Computed values

We ran HSE06 ΔSCF on r2SCAN+rVV10 geometries on a C atom (bonded to 2 H, O and C; C-O 1.41 Å, C-C 1.52 Å; one of 3 alike) of intact adsorbed Ti(OEt)4 on hydroxylated (0001) surface of α-Al2O3 with a bridging OH density of 15.3 nm⁻² (θ = 0.73 nm⁻²) (remark: not checked against measurements) and found that its core-level C 1s binding-energy shift (relative to C bonded to 2 H, O and C in gaseous Ti(OEt)4) is -0.77 eV.

We ran r2SCAN+rVV10 on the TiN/o-ZrO2/TiN stack in short circuit ((001)-oriented Pca2_1 film, Ti-terminated (111) electrodes) (8 cation planes thick, rock-salt TiN strained to fit the film, abrupt single-domain model, polarization counted from cubic fluorite, with 1/2 O removed and 1/2 F added for each outermost cation at its top interface, polarized away from the top interface, planes counted from the interface that the polarization points away from) (remark: not checked against measurements) and found that its cation ⟨q_Bader⟩ in cation layer 1 is 2.13 e, its cation ⟨q_Bader⟩ in cation layer 2 is 2.67 e, its cation ⟨q_Bader⟩ in cation layer 3 is 2.68 e, its cation ⟨q_Bader⟩ in cation layer 4 is 2.68 e, its cation ⟨q_Bader⟩ in cation layer 5 is 2.68 e and its cation ⟨q_Bader⟩ in cation layer 6 is 2.67 e.

We ran DD-PBE0 on HSE06 geometries on an interstitial titanium atom (Ti_i) in Ge (at the measured lattice, charge +1, spin 3/2, about Td symmetry, nucleus: Ge with 4 Ge at 2.43 to 2.45 Å, 5.0 Å from the atom with the most spin, mean of 4 alike) and found that its Voronoi atomic spin population ρ is 0.008 electrons.

We ran r2SCAN+rVV10//rev-vdW-DF2 on solid Hf(C5H5)2(CH6B)Cl (CH6B has SMILES [BH3-]C) (molecular crystal, space group P21/c, Z = 8 in the primitive cell, hypothetical structure based on the Zr analogue) (remark: the same calculation in rev-vdW-DF2 missed its lab check on differences between like compounds) and found that its electronic sublimation energy (no vibrational corrections) is 118.2 kJ/mol and its enthalpy of sublimation at 298 K, estimated as the static sublimation energy minus 2RT is 113.3 kJ/mol.